Simulation summary

K2NiF4 [I4/mmm]
functional: r²SCAN+U
rms displacement at 298 K (K, c): 0.106 Å
rms displacement at 298 K (K, perpendicular to c): 0.125 Å
rms displacement at 298 K (Ni, c): 0.088 Å
rms displacement at 298 K (Ni, perpendicular to c): 0.076 Å
rms displacement at 298 K (F, c): 0.116 Å
rms displacement at 298 K (F, perpendicular to c): 0.121 Å

stannite Cu2ZnGeTe4
functional: r²SCAN+rVV10
states at Fermi level with spin-orbit coupling: 0.04 per eV per atom